Calculated properties

Formula & Symmetry & System & Method & Result & experiment \\
\hline
Cs3AlF6 & I4/mmm & - & DFT-HSE06 & onset of strong absorption (10 per μm) 9.138 eV; reflectance at 589 nm 3.770 %; refractive index at 589 nm 1.482; extinction coefficient at 589 nm 0.000; refractive index at 193 nm 1.573; extinction coefficient at 193 nm 0.000 & - \\
tetragonal CdHfF₆ & P4/mmm & P4/mmm configuration, 33% heteroatomic pairs & mTASK & onset of strong absorption (10 per μm) 8.140 eV; reflectance at 589 nm 1.861 %; refractive index at 589 nm 1.316; extinction coefficient at 589 nm 0.000; refractive index at 193 nm 1.402; extinction coefficient at 193 nm 0.001 & - \\
rhombohedral Ir₄Sb₄TeS₃ & R3 & - & LAK & onset of strong absorption (10 per μm) 2.012 eV; reflectance at 589 nm 44.76 %; refractive index at 589 nm 4.960; extinction coefficient at 589 nm 0.625; refractive index at 193 nm 1.852; extinction coefficient at 193 nm 2.363 & - \\
monoclinic Sn₃GeTe₄ & P2/c & uniaxial strain ∥ [001]: +3% & mTASK & onset of strong absorption (10 per μm) 1.012 eV; reflectance at 589 nm 66.70 %; refractive index at 589 nm 5.079; extinction coefficient at 589 nm 4.905; refractive index at 193 nm 0.784; extinction coefficient at 193 nm 1.364 & - \\
rhombohedral SrBi₂PbO₆ & R3 & - & BEEF-vdW & onset of strong absorption (10 per μm) 2.129 eV; reflectance at 589 nm 26.65 %; refractive index at 589 nm 3.073; extinction coefficient at 589 nm 0.412; refractive index at 193 nm 1.554; extinction coefficient at 193 nm 1.561 & - \\
orthorhombic scandium oxyorthosilicate & Pnma & - & DFT-HSE06 & onset of strong absorption (10 per μm) 6.593 eV; reflectance at 589 nm 7.937 %; refractive index at 589 nm 1.784; extinction coefficient at 589 nm 0.000; refractive index at 193 nm 2.307; extinction coefficient at 193 nm 0.036 & Sc2SiO5 (monoclinic C2/c): refractive index 1.82 (single crystal, least principal value) \\
trigonal HfPtS₃Te & P3m1 & uniaxial strain ∥ [0001]: +3% & HSE12s & onset of strong absorption (10 per μm) 1.893 eV; refractive index at 193 nm 2.767; extinction coefficient at 193 nm 1.739 & - \\
cinnabar-type HgSe & P3221 & +2.4% shear strain between [11-20] and [1-100] & rev-vdW-DF2 & onset of strong absorption (10 per μm) 1.742 eV; reflectance at 589 nm 49.05 %; refractive index at 589 nm 4.884; extinction coefficient at 589 nm 1.930; refractive index at 193 nm 1.188; extinction coefficient at 193 nm 1.519 & unstrained HgSe (F-43m): refractive index 3.46 (at 589 nm) \\
monoclinic Rb₂Al₂Se₃S & Pm & - & mBEEF & onset of strong absorption (10 per μm) 4.579 eV; reflectance at 589 nm 10.63 %; refractive index at 589 nm 1.968; extinction coefficient at 589 nm 0.000; refractive index at 193 nm 2.600; extinction coefficient at 193 nm 1.156 & - \\
In2MoWN6 & R3 & - & mBEEF & onset of strong absorption (10 per μm) 2.212 eV; reflectance at 589 nm 38.44 %; refractive index at 589 nm 4.251; extinction coefficient at 589 nm 0.217; refractive index at 193 nm 2.138; extinction coefficient at 193 nm 1.573 & - \\
orthorhombic SbGaS₂Se & Cmc2₁ & - & B1WC & onset of strong absorption (10 per μm) 2.817 eV; reflectance at 589 nm 27.02 %; refractive index at 589 nm 3.165; extinction coefficient at 589 nm 0.000; refractive index at 193 nm 1.773; extinction coefficient at 193 nm 2.086 & - \\
thortveitite-type magnesium pyrophosphate & - & - & DFT-PBEsol & onset of strong absorption (10 per μm) 7.350 eV; reflectance at 589 nm 6.847 %; refractive index at 589 nm 1.709; extinction coefficient at 589 nm 0.000; refractive index at 193 nm 1.965; extinction coefficient at 193 nm 0.036 & Mg2P2O7 (P21/c): refractive index 1.602 \\